Calculated properties

Calculations on the recoil ejection of SiF3 from the surface of rearranged form of amorphous SiO2 with OH, then modified (added HF: 5.5 per nm²) (kick along the outward normal to the group SiF3 as a whole, which has 2 Si-O bonds to the surface and whose Si lies 1.77 Å below the highest atom, 1.45 nm² cell at 0 K) with r²SCAN (remark: a learned potential made the glass) yield a mean length of its Si–O bonds with the surface prior to the kick of 1.65 Å, a mean d_Si-F within the group before the kick of 1.68 Å, a summed Bader atomic charges of the moiety before the momentum kick of 0.73 e, a q<sub>Bader</sub> of the kicked Si (before the kick) of 3.27 e and an average QTAIM charge of the O atoms directly bonded to it before the impulse of -1.60 e.